Q: What does r2SCAN+rVV10 give for the (001) tetragonal InAl₄Bi₂Sb₃ surface in I4̄m2, #119 (remark: may be polar)?
A: The surface energy σ is 1.1 J/m^2.